Compound, System, Method, Remark, Result
amorphous In-Ga-Zn-O (In:Ga:Zn = 1:2:1), "O atom (bonded to 1 In and 2 Ga; 3.21 Å from the defect) at interstitial H (charge -1; as a hydroxyl; nearest metals Ga at 2.3 Å, In at 2.4 Å, Ga at 2.6 Å, Zn at 2.6 Å and In at 2.6 Å)", HSE06 on r2SCAN geometries, "such values missed their lab check; a learned potential made the glass; metals trap two of the electrons, and in HSE06 such forms are almost never as stable as charge +1; includes a lasting rearrangement of the glass", nuclear quadrupole coupling constant C_Q of ¹⁷O 5.98 MHz
amorphous In-Ga-Zn-O (In:Ga:Zn = 2:1:1), "O atom (bonded to 3 In; 1.53 Å from the defect) at interstitial H (charge +1; as a hydroxyl; nearest metals Zn at 2.4 Å, Ga at 2.5 Å, In at 2.6 Å, In at 2.7 Å and In at 2.7 Å)", HSE06 on r2SCAN geometries, such values missed their lab check; a learned potential made the glass, nuclear quadrupole coupling constant C_Q of ¹⁷O 3.76 MHz
a-In-Zn-O (cation ratio In:Zn = 1:1), "O atom (bonded to 2 In and 2 Zn; 3.19 Å from the defect) at interstitial H (charge -1; as a hydroxyl; nearest metals Zn at 2.5 Å, Zn at 2.5 Å, Zn at 2.6 Å, In at 2.6 Å and In at 2.6 Å)", HSE06 on r2SCAN geometries, "such values missed their lab check; a learned potential made the glass; metals trap two of the electrons, and in HSE06 such forms are almost never as stable as charge +1", nuclear quadrupole coupling constant C_Q of ¹⁷O -1.22 MHz
amorphous In-Ga-Zn-O (In:Ga:Zn = 3:1:2), "O atom (bonded to 3 Ga at 1.86 to 1.93 Å), defect-free, quenched sample 3", r2SCAN with semicore states, such values missed their lab check; a learned potential made the glass, nuclear quadrupole coupling constant C_Q of ¹⁷O 6.17 MHz
amorphous InGaZnO4 (cooled at 270 K/ps), "O atom (bonded to 1 In, 2 Ga and 1 Zn at 1.87 to 2.32 Å), defect-free, quenched sample 6", DFT (r2SCAN), such values missed their lab check; a learned potential made the glass, nuclear quadrupole coupling constant C_Q of ¹⁷O -3.53 MHz; quadrupolar asymmetry parameter η_Q 0.59
amorphous In-Ga-Zn-O (In:Ga:Zn = 1:3:2), "O atom (bonded to 2 Ga and 1 Zn; 2.44 Å from the defect) at an O vacancy (charge +2; the missing O was bonded to 2 In, 1 Ga and 1 Zn; nearest metals In at 2.1 Å, Ga at 2.2 Å, Zn at 2.5 Å, Zn at 3.6 Å and In at 3.6 Å)", LAK on r2SCAN geometries, such values missed their lab check; a learned potential made the glass, nuclear quadrupole coupling constant C_Q of ¹⁷O 5.02 MHz
amorphous In-Ga-Zn oxide (In:Ga:Zn = 4:1:1), "O atom (bonded to 2 In and 2 Zn; to 2 In and 1 Zn without the defect; 3.62 Å from the defect) at an O vacancy holding one H (charge -1; as H on metal; the missing O was bonded to 1 In and 2 Ga; nearest metals Zn at 1.7 Å, In at 1.8 Å, In at 2.3 Å, In at 2.4 Å and Ga at 3.5 Å)", HSE06 on r2SCAN geometries, "such values missed their lab check; a learned potential made the glass; metals trap two of the electrons, and in HSE06 such forms are almost never as stable as charge +1", nuclear quadrupole coupling constant C_Q of ¹⁷O 4.17 MHz
a-In-Zn-O (cation ratio In:Zn = 2:1), "O atom (neighbours Zn at 2.05 Å (which has 4 O), In at 2.05 Å (5 O), Zn at 2.07 Å (4 O), In at 2.28 Å (5 O); 2.5 Å from the defect) at an O vacancy (charge +2; the missing O was bonded to 1 In and 3 Zn; nearest metals Zn at 2.0 Å, Zn at 2.0 Å, Zn at 2.3 Å, In at 2.7 Å and In at 3.3 Å)", HSE06 on r2SCAN geometries, "such values missed their lab check; a learned potential made the glass; the sign means little, as η is near 1", nuclear quadrupole coupling constant C_Q of ¹⁷O 2.50 MHz; quadrupolar asymmetry parameter η_Q 0.97
amorphous In-Ga-Zn-O (In:Ga:Zn = 1:3:6), "O atom (bonded to 4 Zn; 3.80 Å from the defect) at interstitial H (charge -1; as H on metal; nearest metals Zn at 1.7 Å, Zn at 1.7 Å, Ga at 2.6 Å, Zn at 2.7 Å and Ga at 3.0 Å)", LAK on r2SCAN geometries, such values missed their lab check; a learned potential made the glass; usually not the lowest form at this charge, nuclear quadrupole coupling constant C_Q of ¹⁷O 2.93 MHz
amorphous In-Ga-Zn oxide (In:Ga:Zn = 2:3:1), "O atom (bonded to 3 In at 2.05 to 2.13 Å), defect-free, quenched sample 2", LAK on r2SCAN geometries, such values missed their lab check; a learned potential made the glass, nuclear quadrupole coupling constant C_Q of ¹⁷O -3.87 MHz
amorphous In-Ga-Zn oxide (In:Ga:Zn = 2:1:2), "O atom (bonded to 2 In and 2 Zn at 1.98 to 2.23 Å), defect-free, quenched sample 2", LAK on r2SCAN geometries, such values missed their lab check; a learned potential made the glass, nuclear quadrupole coupling constant C_Q of ¹⁷O -1.81 MHz
amorphous In-Ga-Zn-O (In:Ga:Zn = 1:1:2), "O atom (bonded to 1 In and 3 Zn; 2.40 Å from the defect) at interstitial H (charge -1; as a hydroxyl; nearest metals Zn at 2.3 Å, Zn at 2.5 Å, Zn at 2.6 Å, In at 2.9 Å and Zn at 2.9 Å)", HSE06 on r2SCAN geometries, "such values missed their lab check; a learned potential made the glass; it may ionize in a larger cell; metals trap two of the electrons, and in HSE06 such forms are almost never as stable as charge +1; includes a lasting rearrangement of the glass", nuclear quadrupole coupling constant C_Q of ¹⁷O 1.55 MHz
amorphous In-Ga-Zn oxide (In:Ga:Zn = 5:1:3), "O atom (bonded to 3 In and 1 Zn; 3.37 Å from the defect) at interstitial H (charge -1; as a hydroxyl; nearest metals Zn at 2.7 Å, In at 2.8 Å, In at 2.8 Å, In at 2.8 Å and Zn at 2.9 Å)", DFT (r2SCAN), "such values missed their lab check; a learned potential made the glass; it may ionize in a larger cell; metals trap two of the electrons, and in HSE06 such forms are almost never as stable as charge +1; includes a lasting rearrangement of the glass", nuclear quadrupole coupling constant C_Q of ¹⁷O 2.84 MHz; quadrupolar asymmetry parameter η_Q 0.73
amorphous Ga2O3 (a-Ga2O3), "O atom (of a hydroxyl; neighbours Ga at 1.94 Å (which has 5 O); H at 0.971 Å; 0.97 Å from the defect) at interstitial H (charge -1; as a hydroxyl; nearest metals Ga at 2.6 Å, Ga at 2.6 Å, Ga at 2.8 Å, Ga at 2.9 Å and Ga at 3.1 Å)", HSE06 on r2SCAN geometries, "such values missed their lab check; a learned potential made the glass; metals trap two of the electrons, and in HSE06 such forms are almost never as stable as charge +1; includes a lasting rearrangement of the glass; the sign means little, as η is near 1", nuclear quadrupole coupling constant C_Q of ¹⁷O -6.52 MHz; quadrupolar asymmetry parameter η_Q 0.90
a-In-Zn-O (cation ratio In:Zn = 1:3), "O atom (bonded to 3 In and 2 Zn; 3.48 Å from the defect) at interstitial H (charge +1; as a hydroxyl; nearest metals Zn at 2.4 Å, Zn at 2.5 Å, Zn at 2.5 Å, Zn at 2.5 Å and In at 2.6 Å)", HSE06 on r2SCAN geometries, "such values missed their lab check; a learned potential made the glass; the sign means little, as η is near 1", nuclear quadrupole coupling constant C_Q of ¹⁷O 1.63 MHz
a-In-Zn-O (cation ratio In:Zn = 5:1), "O atom (bonded to 3 In and 1 Zn; 2.73 Å from the defect) at interstitial H (charge +1; as a hydroxyl; nearest metals In at 2.6 Å, In at 2.7 Å, In at 2.9 Å, In at 3.0 Å and In at 3.2 Å)", DFT (r2SCAN), such values missed their lab check; a learned potential made the glass, nuclear quadrupole coupling constant C_Q of ¹⁷O -2.70 MHz; quadrupolar asymmetry parameter η_Q 0.55
amorphous In-Ga-Zn-O (In:Ga:Zn = 3:1:1), "O atom (bonded to 4 In; 3.50 Å from the defect) at interstitial H (charge +1; as a hydroxyl; nearest metals In at 2.5 Å, Ga at 2.6 Å, In at 2.7 Å, In at 2.7 Å and In at 2.8 Å)", HSE06 on r2SCAN geometries, such values missed their lab check; a learned potential made the glass, nuclear quadrupole coupling constant C_Q of ¹⁷O 2.43 MHz
amorphous In-Ga-Zn-O (In:Ga:Zn = 10:1:1), "O atom (bonded to 2 In and 1 Ga at 1.85 to 2.18 Å), defect-free, quenched sample 2", DFT (r2SCAN), such values missed their lab check; a learned potential made the glass, nuclear quadrupole coupling constant C_Q of ¹⁷O 2.61 MHz; quadrupolar asymmetry parameter η_Q 0.79
amorphous In2O3 (a-In2O3), "O atom (of a hydroxyl; neighbours In at 2.19 Å (which has 5 O), In at 2.34 Å (6 O), In at 2.37 Å (6 O); H at 0.992 Å; 0.99 Å from the defect) at interstitial H (charge -1; as a hydroxyl; nearest metals In at 2.6 Å, In at 2.7 Å, In at 3.0 Å, In at 3.2 Å and In at 3.2 Å)", DFT (r2SCAN), "such values missed their lab check; a learned potential made the glass; it may ionize in a larger cell; metals trap two of the electrons, and in HSE06 such forms are almost never as stable as charge +1; includes a lasting rearrangement of the glass; the sign means little, as η is near 1", nuclear quadrupole coupling constant C_Q of ¹⁷O -4.65 MHz; quadrupolar asymmetry parameter η_Q 0.98
amorphous In-Ga-Zn-O (In:Ga:Zn = 2:1:3), "O atom (bonded to 1 In, 1 Ga and 2 Zn; 3.70 Å from the defect) at an O vacancy holding two H (charge +2; as one H on metal and a hydroxyl; the missing O was bonded to 1 In and 3 Zn; nearest metals Zn at 1.7 Å, Zn at 2.2 Å, Zn at 2.2 Å, In at 2.5 Å and Zn at 3.0 Å)", DFT (r2SCAN), such values missed their lab check; a learned potential made the glass, nuclear quadrupole coupling constant C_Q of ¹⁷O -3.15 MHz; quadrupolar asymmetry parameter η_Q 0.64
a-In-Ga-O (cation ratio In:Ga = 1:1), "O atom (bonded to 2 In and 1 Ga; to 1 In and 2 Ga without the defect; 2.51 Å from the defect) at an O vacancy holding one H (charge +1; as H on metal; the missing O was bonded to 2 In and 2 Ga; nearest metals In at 2.2 Å, Ga at 2.4 Å, Ga at 2.4 Å, In at 2.8 Å and Ga at 3.4 Å)", LAK on r2SCAN geometries, such values missed their lab check; a learned potential made the glass, nuclear quadrupole coupling constant C_Q of ¹⁷O 4.19 MHz
amorphous In-Ga-Zn-O (In:Ga:Zn = 4:2:3), "O atom (neighbours In at 2.10 Å (which has 5 O), In at 2.15 Å (5 O), In at 2.21 Å (5 O), In at 2.52 Å (6 O); 2.56 Å from the defect) at an O vacancy (charge 0; the missing O was bonded to 3 In; nearest metals In at 1.5 Å, In at 2.1 Å, In at 2.5 Å, Zn at 2.8 Å and Zn at 3.3 Å)", HSE06 on r2SCAN geometries, such values missed their lab check; a learned potential made the glass, nuclear quadrupole coupling constant C_Q of ¹⁷O -2.76 MHz; quadrupolar asymmetry parameter η_Q 0.87
a-In-Ga-O (cation ratio In:Ga = 3:1), "O atom (bonded to 4 In; 2.78 Å from the defect) at interstitial H (charge -1; as H on metal; nearest metals In at 1.8 Å, In at 2.1 Å, In at 3.1 Å, In at 3.5 Å and In at 3.7 Å)", HSE06 on r2SCAN geometries, such values missed their lab check; a learned potential made the glass; usually not the lowest form at this charge, nuclear quadrupole coupling constant C_Q of ¹⁷O 2.06 MHz
amorphous In-Ga-Zn oxide (In:Ga:Zn = 2:2:1), "O atom (bonded to 1 In and 2 Ga; 2.52 Å from the defect) at interstitial H (charge +1; as a hydroxyl; nearest metals Ga at 2.4 Å, Zn at 2.6 Å, In at 2.7 Å, Ga at 2.8 Å and In at 2.9 Å)", HSE06 on r2SCAN geometries, "such values missed their lab check; a learned potential made the glass; the sign means little, as η is near 1", nuclear quadrupole coupling constant C_Q of ¹⁷O 4.86 MHz
a-In-Ga-O (cation ratio In:Ga = 1:5), "O atom (bonded to 2 In and 2 Ga; 3.95 Å from the defect) at interstitial H (charge -1; as a hydroxyl; nearest metals Ga at 2.4 Å, Ga at 2.7 Å, In at 2.7 Å, Ga at 2.9 Å and Ga at 3.6 Å)", LAK on r2SCAN geometries, "such values missed their lab check; a learned potential made the glass; metals trap two of the electrons, and in HSE06 such forms are almost never as stable as charge +1; includes a lasting rearrangement of the glass; the sign means little, as η is near 1", nuclear quadrupole coupling constant C_Q of ¹⁷O -4.05 MHz
amorphous In-Ga oxide (In:Ga = 1:2), "O atom (bonded to 1 In and 2 Ga at 1.85 to 2.07 Å) (the higher in coupling of 2 such), defect-free, quenched sample 1", HSE06 on r2SCAN geometries, such values missed their lab check; a learned potential made the glass, nuclear quadrupole coupling constant C_Q of ¹⁷O 6.74 MHz